DFT results

crystal; space group; case; functional; remark; result
SiF3-N(SiH3)2 (silicon nitride cluster model) + HF2⁻ in water at the first intermediate of Si-N cleavage; -; "no further explicit waters, etchant at 1 mol/L, associative path; at this point: adduct"; ωB97M-V/SMD//B3LYP-D4; -; "Si-N WBO (bond to leaving group) 0.74; IAO partial charge of the central Si 2.00 e; IAO partial charge of the leaving nitrogen atom -1.34 e"
amorphous HfO2 with 6.7 OH per nm²; -; "C atom (in C6H17HfN2O; bonded to 2 H, N and C; 1.1 Å below the adsorbate-free surface's top heavy atom) of the adsorbed product of the step O-Hf(NEtMe)3* + H2O → O-Hf(NEtMe)2(OH)* + HNEtMe (earlier: Hf(NEtMe)4 binds at O-H and loses NEtMe as HNEtMe), coverage 0.84 per nm²"; PBEsol ΔSCF on r²SCAN+rVV10 geometries; "its lab check passed, but had no case like this; one small patch, and a learned potential made the glass; the product may have lower forms"; C 1s BE (vs. E_vac of the adsorbate-free surface, one-point calibration to experiment) 289.58 eV
2H-WSe2; P63/mmc; O on Se's site next to Ta on W's site, 2H polytype, at the measured lattice, charge -1, Cs symmetry, local vibrational mode: the 2nd highest of 4; r2SCAN; -; Δω_harm (¹⁶O → ¹⁸O at the defect O) -26.7 cm-1
amorphous In-Ga-Zn-O (In:Ga:Zn = 3:1:1); -; "In atom (bonded to 5 O; 3.47 Å from the defect) at interstitial H (charge -1; as H on metal; nearest metals Ga at 1.8 Å, In at 1.9 Å, Zn at 3.0 Å, In at 3.4 Å and In at 3.4 Å)"; LAK on r²SCAN geometries; "such values missed their lab check, which had only other elements; a learned potential made the glass; usually not the lowest form at this charge"; nuclear quadrupole interaction constant C_Q(¹¹⁵In) 197 MHz
SiO2 on the (110) surface of Si0.75Ge0.25 constrained in plane to the silicon lattice; -; "Si dangling bond (backed by three Si, a centre of the Pb family) with added F (charge 0; 0.3 Å into the Si0.75Ge0.25 from the interface; nearest its centre are Si at 0.8 Å, F at 0.8 Å and Si at 2.7 Å) in a stack"; PBEsol on HSE06 geometries; "atoms' shifts narrowly missed their lab check; one small model of the interface"; "defect-induced initial-state ΔEB(Si 2p) for one atom at a distance of 3.8 Å from the defect center 0.02 eV; defect-induced initial-state ΔEB(O 1s) for one atom at a distance of 3.8 Å from the defect center -0.10 eV; defect-induced initial-state ΔEB(O 1s) for one atom at a distance of 3.9 Å from the defect center -0.06 eV; defect-induced Si 2p core-level binding energy shift (initial-state approximation, mean of 2 atoms at 4.0 Å from the defect centre) -0.03 eV; defect-induced initial-state ΔEB(O 1s) for one atom at a distance of 4.2 Å from the defect center -0.05 eV; defect-induced initial-state ΔEB(Si 2p) for one atom at a distance of 4.2 Å from the defect center -0.06 eV"
fluorinated wurtzite ZnO(0001), with 5.6 bridging F per nm²; -; Cl atom (bonded to 3 Zn of the surface) of reacted SiMe3Cl (split into C3H9FSi (with F from the slab, with no bond to the surface) and Cl (on Zn)), surface concentration Γ = 0.92 nm⁻²; r²SCAN ΔSCF on r²SCAN+rVV10 geometries; "its lab check passed, but had no case like this; the slab has an unscreened polarization field; the slab's own field lowers the top's lines by roughly 0.2 eV against the substrate's; other products may be lower"; Cl 2p3/2 BE (vs. E_vac of the adsorbate-free surface, one-point calibration to experiment) 204.30 eV
formation of SiH3SiHSiH3* and H* from Si3H8* on the Ni/Si-terminated NiSi(111) slab with PF3 preadsorbed at a surface density of 2.6 nm⁻²; -; supercell area of 1.16 nm²; optB88-vdW//rev-vdW-DF2; "the same calculation in rev-vdW-DF2 missed its lab check on clean surfaces' barriers; an adsorbed state may be short-lived"; activation energy from the adsorbed reactant 0.39 eV
4H-SiC; P63mc; Al on Si's site next to a vacancy of Si, on the hexagonal site of Si and the quasi-cubic site of Si, net spin 1 μB at charge 0 and 2 μB at charge -1, in a metastable form at charge 0; HSE06; "the same atoms are lower as another defect; may be a broken-symmetry spin state; the spin is unsure; the pair isn't bound at some charges"; "acceptor ionization energy (0/−) 0.61 eV; Ec − ε(0/−) 2.53 eV"